Simulation summary

crystal	space group	system	functional	remark	result
hexagonal CrMo2N	P6_3/mmc, #194	-	r²SCAN	-	net magnetization 0.66 μB per atom
tetragonal NiCu2MnTe4	P-42m, #111	-	PBEsol+DMFT	-	largest local d moment surviving at long times in the paramagnet 3.399 Bohr magnetons; instantaneous d-shell moment (maximum over sites) 3.620 Bohr magnetons
monoclinic Ru2PtTi	P2_1/m, #11	-	GGA-PBEsol	-	volume per atom 14.1 Å^3/atom
tetragonal GaNi3Co4	I4/mmm, #139	+0.5% biaxial strain parallel to (001)	GGA-PBEsol	-	average DOS within approximately ±0.2 eV of the Fermi level 1.191 states/eV per atom; DOS spin polarization near E_F -66.08 %; maximum atom-resolved spin moment 1.456 Bohr magnetons; ΔE vs. the undeformed cell 0.481 meV per atom; mean in-plane stress (negative in compression) 1.366 GPa
triclinic C8H12O4	P-1, #2	under 6 GPa pressure	r2SCAN+D3(BJ)	-	lowest Γ-point phonon frequency excluding acoustic modes (imaginary reported as negative) 101.9 cm-1
orthorhombic FeNiSb2O8	Cmmm, #65	-	SevenNet-0 (machine-learned potential)	without LO-TO splitting	top zone-centre optical mode 614 cm-1
tetragonal Ta8V	I4/mmm, #139	in the unit cell of VMo8	PBEsol+DMFT	-	largest local d moment surviving at long times in the paramagnet 0.336 Bohr magnetons; instantaneous d-shell moment (maximum over sites) 1.851 Bohr magnetons; mass enhancement m*/m 1.064
Sc6Ru4CuAu	I4/mmm	+3% shear strain between [100] and [001]	GGA-PBEsol	-	average DOS within approximately ±0.4 eV of the Fermi level 0.492 states/eV per atom; ΔE vs. the undeformed cell 2.614 meV per atom; τ 1.673 GPa